Computed values

Compound	Symmetry	Functional	Electron effective mass [electron masses]
RbCdF3	Pm-3m, no. 221	DFT-PBE	0.43